DFT results

BiF5 (I4/m)
functional: PBE+D3(BJ)
ε(0): 7.0

ordered Hf₀.₅Ti₀.₅O₂ (P4/nbm)
functional: PBEsol
ε(0): 33.2
experiment: Hf0.5Ti0.5O2 (phase not stated): static permittivity = 34.6 (ceramic, furnace-cooled (low) form)

Ge1 O8 Si2 Sn1 (Immm)
functional: PBEsol
ε(0): 14.2

Br6 Mg1 Sn2 (P-31m)
functional: PBEsol
remark: doubtful
ε(0): 18.9

Sc8InGaAl2N12 (P-1)
functional: PBE
remark: doubtful
ε(0): 49.2

Cs2LiGaH4F2 (C2/m)
functional: PBEsol
ε(0): 9.1

ordered Hf₀.₇₅Ti₀.₂₅O₂ (I-42m)
functional: PBE
ε(0): 45.3

CdZn3Te4 (Pm)
functional: PBEsol
remark: doubtful
ε(0): 11.2